Calculated properties

tetragonal LiLa2AuO2Se2 in P-4m2 was studied in DFT (PBEsol), where its lowest zone-centre optic mode frequency (negative when imaginary) equals 35.35 1/cm.
Within r2SCAN meta-GGA, tetragonal V2RhNi in P4/mmm is found to have a D_calc of 8.687 g/cc, an average nearest-neighbor distance of 2.584 Å, a unit-cell parameter a of 2.622 Å, a lattice parameter c of 7.324 Å and a ⟨d⟩ from the Ni site to its 12 NNs of 2.588 Å.
tetragonal Ag5Cu in P4/mmm was studied in DFT (PBEsol), where its lowest zone-centre optic mode frequency (negative when imaginary) equals 62.40 1/cm.
Within DFT (PBEsol), hexagonal Mg7Zn in P-6m2 (uniaxial [1-100] strain of +0.5%) is found to have an E_strained − E_unstrained of 0.084 meV/atom and a uniaxial stress (tension positive) of 0.344 GPa.
tetragonal CoNi4Fe3 in I4/mmm was studied in MACE-MPA-0 (machine-learned potential), where its formation energy per atom equals -0.05 eV atom⁻¹.
CrZr2NbN4 in C2/m was studied in MACE-MPA-0 (machine-learned potential), where its lowest zone-centre optic mode frequency (negative when imaginary) equals 104.2 1/cm.
FeCo2Ga3 in P4/mmm (+1% biaxial strain in the (001) plane) was studied in MVS (remark: doubtful: the cells may be in different spin or electronic states, so their differences needn't come from the stated change), where its net magnetization equals 0.49 μB per atom.
rhombohedral RbIBr2 in R-3m was studied in DFT (PBEsol), where its formation energy per atom equals -1.11 eV atom⁻¹.
Within r2SCAN meta-GGA, gamma-Si3N4 in Fd-3m (+1.6% uniaxial strain along [110]) is found to have an electron effective mass of 0.38 m_e. When Si3N4 (amorphous) is measured, the electron mass is 0.5 m_e (film, approximate value).
Within rev-vdW-DF2, monoclinic AuBr3 in P2_1/c is found to have a theoretical VBM–CBM gap of 0.57 eV.
Within EAM (force field), tetragonal Co4Pt5Cu in P4/mmm is found to have an average volume per atom of 12.9 Å³/atom.
Within vdW-DF-cx, GaSc3N3As in P3m1 is found to have a theoretical VBM–CBM gap of 0.00 eV.